Task: estimate the DFT (LDA) result for Ni3CuPt2 (space group C2/m).
Answer: density of states within about 0.4 eV of the Fermi level 1.503 states/eV per atom, spin polarisation near the Fermi level -35.84 % and largest spin moment on one atom 0.586 μB

Q: What does DFT-r2SCAN give for Ba₄Mg₄Cu₃Ag (space group No. 107)?
A: The density of states within about 0.4 eV of the Fermi level is 0.706 states/eV per atom, the highest zone-centre vibration of the computed cell is 244.1 cm⁻¹ and the energy of mixing from BaMgCu and BaMgAg in the P4/nmm structure is 3.709 meV/atom.

Q: What does HLE17 give for ZrNb₅N₆ (space group No. 187)?
A: The density of states within about 0.4 eV of the Fermi level is 0.276 states/eV per atom.

Q: What does DFT (LDA) give for MnInSn (space group Pmmm)?
A: The density of states within about 0.4 eV of the Fermi level is 0.794 states/eV per atom and the largest spin moment on one atom is 2.182 μB.

Task: estimate the vdW-DF-cx result for SrCd₂InSn (space group No. 42).
Answer: density of states within about 0.4 eV of the Fermi level 0.245 states/eV per atom

Q: What does AM05 give for MnGaGe (space group No. 69)?
A: The density of states within about 0.4 eV of the Fermi level is 0.599 states/eV per atom and the spin polarisation near the Fermi level is -3.38 %.

Task: estimate the DFT-PBEsol result for BaSr₃In₄N₄ (space group No. 107).
Answer: density of states within about 0.4 eV of the Fermi level 0.204 states/eV per atom, shear modulus (Hill average) 34.19 GPa, Young's modulus (Hill average) 86.55 GPa, highest zone-centre vibration of the computed cell 585.8 cm⁻¹, energy of mixing from SrInN and BaInN in the P4/nmm structure 14.56 meV/atom and Poisson's ratio (Hill average) 0.266

Q: What does r2SCAN+SOC give for HfMoCN (space group P31m)?
A: The density of states within about 0.4 eV of the Fermi level is 0.412 states/eV per atom.

Q: What does r2SCAN+SOC give for HfAgGa (space group No. 187)?
A: The density of states within about 0.4 eV of the Fermi level is 0.503 states/eV per atom.

Task: estimate the DFT-HSE06 result for SnGe₆C (space group No. 6).
Answer: density of states within about 0.4 eV of the Fermi level 0.097 states/eV per atom and highest zone-centre vibration of the computed cell 632.5 cm⁻¹

Task: estimate the HSE12+SOC result for Zr₄W₄Al₃Ga (space group No. 38).
Answer: density of states within about 0.4 eV of the Fermi level 0.357 states/eV per atom

Task: estimate the DFT-HSE06 result for ordered NbAs₀.₁₂₅P₀.₈₇₅ (space group No. 35) ((010) plane strained biaxially by +1.6%).
Answer: density of states within about 0.4 eV of the Fermi level 0.140 states/eV per atom, energy relative to the unstrained cell 8.084 meV/atom and mean in-plane stress, positive in tension 5.022 GPa

Q: What does DFT-r2SCAN give for BaSrLa₂Pt₈ (space group No. 71)?
A: The density of states within about 0.4 eV of the Fermi level is 0.623 states/eV per atom.

Q: What does WC give for ZrTiTa₄Mo₆ (space group No. 12) (under 5 GPa pressure)?
A: The density of states within about 0.4 eV of the Fermi level is 0.992 states/eV per atom.

Task: estimate the DFT-r2SCAN result for Ba₄CuAg₇ (space group No. 42).
Answer: density of states within about 0.4 eV of the Fermi level 0.424 states/eV per atom, highest zone-centre vibration of the computed cell 141.5 cm⁻¹ and energy of mixing from BaAg2 and BaCu2 in the P6/mmm structure 5.465 meV/atom

Q: What does HSEsol+SOC give for Ru₃RhSn₈ (space group No. 89) ((100) plane strained biaxially by +1%)?
A: The density of states within about 0.4 eV of the Fermi level is 0.397 states/eV per atom, the energy relative to the unstrained cell is 3.132 meV/atom and the mean in-plane stress, positive in tension is 2.603 GPa.

Q: What does DFT-HSE06 give for YLu₃Zr₂P₆ (space group No. 38) ((010) plane strained biaxially by -1.5%)?
A: The density of states within about 0.4 eV of the Fermi level is 0.212 states/eV per atom, the energy relative to the unstrained cell is 8.663 meV/atom and the mean in-plane stress, positive in tension is -4.787 GPa.

Task: estimate the r2SCAN+SOC result for La₂Ir (space group No. 58).
Answer: density of states within about 0.4 eV of the Fermi level 0.839 states/eV per atom

Q: What does DFT-r2SCAN give for Al₂In₃NAs₄ (space group No. 8)?
A: The density of states within about 0.4 eV of the Fermi level is 0.033 states/eV per atom, the highest zone-centre vibration of the computed cell is 665.9 cm⁻¹ and the energy of mixing from In5NAs4 and Al5NAs4 in the Imm2 structure is -8.561 meV/atom.

Q: What does rev-vdW-DF2 give for Nb₂Cu (space group No. 129)?
A: The density of states within about 0.4 eV of the Fermi level is 0.765 states/eV per atom.

Task: estimate the DFT-r2SCAN result for AlB2-type VB₂ (space group No. 191).
Answer: density of states within about 0.4 eV of the Fermi level 0.372 states/eV per atom, Drude plasma energy (mean over directions) 6.146 eV, Drude plasma energy (in the basal plane) 5.793 eV, Drude plasma energy (along c) 6.797 eV, resistivity times mean free path, ρλ (mean over directions) 7.257 10⁻¹⁶ Ω m² and resistivity times mean free path, ρλ (in the basal plane) 7.955 10⁻¹⁶ Ω m²

Q: What does DFT-PBEsol give for Hf₂Ta₃VC₆ (space group No. 164)?
A: The density of states within about 0.4 eV of the Fermi level is 0.321 states/eV per atom, the shear modulus (Hill average) is 215.5 GPa, the Young's modulus (Hill average) is 523.1 GPa, the elastic constant C11 is 580.3 GPa, the elastic constant C12 is 147.4 GPa and the elastic constant C13 is 185.0 GPa.

Task: estimate the DFT-PBEsol result for ordered Mo₀.₅W₀.₅Co₃ (space group No. 65).
Answer: density of states within about 0.4 eV of the Fermi level 1.103 states/eV per atom, spin polarisation near the Fermi level -16.85 %, shear modulus (Hill average) 142.2 GPa, Young's modulus (Hill average) 365.4 GPa, highest zone-centre vibration of the computed cell 276.6 cm⁻¹ and largest spin moment on one atom 0.973 μB

Task: estimate the DFT-r2SCAN result for Ti₆MoW₃Al₂ (space group No. 107).
Answer: density of states within about 0.4 eV of the Fermi level 0.940 states/eV per atom, highest zone-centre vibration of the computed cell 339.5 cm⁻¹ and energy of mixing from Ti3Mo2Al and Ti3W2Al in the P4/mmm structure -0.093 meV/atom

Q: What does DFT-PBEsol give for ScPdCu₂Ni₂ (space group No. 44)?
A: The density of states within about 0.4 eV of the Fermi level is 0.807 states/eV per atom, the shear modulus (Hill average) is 77.89 GPa, the Young's modulus (Hill average) is 202.9 GPa, the highest zone-centre vibration of the computed cell is 371.0 cm⁻¹, the energy of mixing from ScPdNi4 and ScPdCu4 in the F-43m structure is -9.641 meV/atom and the Poisson's ratio (Hill average) is 0.302.

Q: What does DFT (LDA) give for La2RhPtGa6 (space group Amm2)?
A: The density of states within about 0.4 eV of the Fermi level is 0.526 states/eV per atom.

Task: estimate the DFT-PBEsol result for V3ReW2P6 (space group P-31m).
Answer: density of states within about 0.4 eV of the Fermi level 0.434 states/eV per atom, shear modulus (Hill average) 154.6 GPa, Young's modulus (Hill average) 377.8 GPa, highest zone-centre vibration of the computed cell 454.6 cm⁻¹, energy of mixing from VWP2 and VReP2 in the P-3m1 structure -8.156 meV/atom and Poisson's ratio (Hill average) 0.222

Q: What does HISS give for Ca₂CdCuGa₆ (space group No. 21)?
A: The density of states within about 0.4 eV of the Fermi level is 0.202 states/eV per atom and the highest zone-centre vibration of the computed cell is 250.9 cm⁻¹.

Q: What does BEEF-vdW give for MgCuZn₂Se₄ (space group No. 121)?
A: The density of states within about 0.4 eV of the Fermi level is 0.612 states/eV per atom.

Q: What does HSEsol give for HfScTi₂P₂ (space group No. 99)?
A: The density of states within about 0.4 eV of the Fermi level is 0.397 states/eV per atom and the highest zone-centre vibration of the computed cell is 416.9 cm⁻¹.

Task: estimate the HSE06+D3(BJ) result for HfZrSn₂Se₈ (space group No. 2).
Answer: density of states within about 0.4 eV of the Fermi level 0.090 states/eV per atom and energy of mixing from ZrSnSe4 and HfSnSe4 in the C2/m structure 0.208 meV/atom

Task: estimate the vdW-DF3-opt2 result for ordered Hf₀.₅Ti₁.₅N (space group No. 74).
Answer: density of states within about 0.4 eV of the Fermi level 0.506 states/eV per atom